Calculated properties

adsorbed Pd2 cluster on the basal plane of monolayer 1T-SnS2, lowest-lying isomer found, unreacted with the support
functional: rev-vdW-DF2
remark: the same calculation in r2SCAN+rVV10 missed its lab check; rests on an intact structure that is metastable against reacting with the surface; the flat form isn't level
binding energy per atom against isolated adatoms (positive if bound): -0.29 eV
energy to detach one atom as an isolated adatom: -0.57 eV
energy per atom relative to the bulk metal: 0.90 eV
binding energy per atom against free atoms (positive if bound): 3.13 eV

a 5-atom Re cluster on a free monolayer of MoS2, with one top S in 16 missing, lowest form found, unreacted with the surface
functional: rev-vdW-DF2
remark: the same calculation in r2SCAN+rVV10 missed its lab check; each separated part has a vacancy of its own; rests on an intact structure that is metastable against reacting with the surface
binding energy per atom against isolated adatoms (positive if bound): 0.83 eV
energy to detach one atom as an isolated adatom: 0.60 eV
energy to split into adsorbed clusters of 3 and 2 atoms: 2.73 eV

Sb_2/ML-MoSe2 (ML = monolayer), lowest-lying isomer found, unreacted with the support
functional: PBEsol
remark: the same calculation in r2SCAN+rVV10 missed its lab check
binding energy per atom against isolated adatoms (positive if bound): 1.52 eV
energy to detach one atom as an isolated adatom: 3.05 eV
binding energy per atom against free atoms (positive if bound): 1.85 eV

2-atom Au nanocluster on a bare rutile TiO2(110) support, lowest-lying isomer found, unreacted with the support
functional: r²SCAN+rVV10
remark: this method missed its lab check; depends on the slab's thickness
binding energy per atom against isolated adatoms (positive if bound): 1.29 eV
energy to detach one atom as an isolated adatom: 2.57 eV
energy per atom relative to the bulk metal: 1.49 eV
binding energy per atom against free atoms (positive if bound): 2.33 eV

a 5-atom Ta cluster on bare TaC(100), lowest form found, unreacted with the surface
functional: r²SCAN+rVV10
remark: this method missed its lab check; the intact adatom is only metastable
binding energy per atom against isolated adatoms (positive if bound): 1.67 eV
energy to detach one atom as an isolated adatom: 1.43 eV

Al(111)-supported Mn6 cluster, lowest-lying isomer found, unreacted with the support
functional: RPBE
remark: the same calculation in r2SCAN+rVV10 missed its lab check; a larger cell may hold a lower, longer shape; rests on an intact structure that is metastable against reacting with the surface
binding energy per atom against isolated adatoms (positive if bound): 0.60 eV
energy to detach one atom as an isolated adatom: 0.76 eV
binding energy per atom against free atoms (positive if bound): 2.45 eV
energy to split into adsorbed clusters of 4 and 2 atoms: 1.06 eV
energy to split into adsorbed clusters of 3 and 3 atoms: 0.76 eV

2-atom Pt cluster on hydroxylated monoclinic HfO2(-111), with 2.3 terminal OH and 2.3 bridging OH per nm², lowest-lying isomer found, unreacted with the support
functional: HSE06+D3(BJ)//r²SCAN+rVV10
remark: the same calculation in r2SCAN+rVV10 missed its lab check; rests on an intact structure that is metastable against reacting with the surface
binding energy per atom against isolated adatoms (positive if bound): -0.41 eV
energy to detach one atom as an isolated adatom: -0.81 eV
binding energy per atom against free atoms (positive if bound): 3.12 eV

a 4-atom Co cluster on α-cristobalite SiO2(101) with 4.9 single silanols per nm², lowest form found, unreacted with the surface
functional: PBEsol
remark: the same calculation in r2SCAN+rVV10 missed its lab check; rests on an intact structure that is metastable against reacting with the surface
binding energy per atom against isolated adatoms (positive if bound): 2.16 eV
energy per atom relative to the bulk metal: 2.85 eV
binding energy per atom against free atoms (positive if bound): 2.97 eV
energy to split into adsorbed clusters of 2 and 2 atoms: 2.84 eV

Sn_2 adsorbed on 4H-SiC(0001) precovered with 1 ML of H (one atop each topmost Si), lowest-lying isomer found, unreacted with the support
functional: rev-vdW-DF2
remark: the same calculation in r2SCAN+rVV10 missed its lab check
binding energy per atom against isolated adatoms (positive if bound): 0.99 eV
energy to detach one atom as an isolated adatom: 1.99 eV

Sb_4/WC(0001)-W (clean surface, W-terminated), lowest-lying isomer found, unreacted with the support
functional: PBEsol
remark: the same calculation in r2SCAN+rVV10 missed its lab check; a larger cell may hold a lower, longer shape
binding energy per atom against isolated adatoms (positive if bound): 0.10 eV
energy to detach one atom as an isolated adatom: 0.11 eV
binding energy per atom against free atoms (positive if bound): 4.91 eV
energy to split into adsorbed clusters of 2 and 2 atoms: 0.28 eV

adsorbed Fe6 cluster on the basal plane of monolayer 1T-HfS2, lowest-lying isomer found, unreacted with the support
functional: r²SCAN+rVV10
remark: this method missed its lab check; rests on an intact structure that is metastable against reacting with the surface
binding energy per atom against isolated adatoms (positive if bound): -0.33 eV
energy to detach one atom as an isolated adatom: -0.12 eV
energy per atom relative to the bulk metal: 1.60 eV
binding energy per atom against free atoms (positive if bound): 3.28 eV
energy to split into adsorbed clusters of 4 and 2 atoms: 0.60 eV
energy to split into adsorbed clusters of 3 and 3 atoms: 0.35 eV

adsorbed Nb3 cluster on the basal plane of monolayer 1T-PtSe2, lowest-lying isomer found, unreacted with the support
functional: r²SCAN+rVV10
remark: this method missed its lab check; an atom lies within the surface; includes the cost of undoing the adatoms' reaction with the surface; includes a reaction with the surface; rests on an intact structure that is metastable against reacting with the surface
binding energy per atom against isolated adatoms (positive if bound): -1.63 eV